DFT results

Task: estimate the r2SCAN+rVV10 result for the band of the bend of OH bonded to Hf (2 modes per cell) at the reacting site before the step Hf-O-H* + Hf(NMe2)4 → Hf-O-Hf(NMe2)3* + HNMe2 (earlier: HfCl4 binds at O-H and loses Cl as HCl, then H2O replaces the grafted group's Cl with OH, releasing HCl (three times)) on OH-terminated α-cristobalite SiO$_{2}$(101) with 4.9 single Si-OH groups per nm² (lateral cell size 1.6 nm²) (remark: such values missed their lab check in r2SCAN+rVV10; less sure, as it couples to atoms that were held).
Answer: lowest harmonic frequency in the band 625 cm^-1 and harmonic wavenumber of the highest mode in the band 653 cm^-1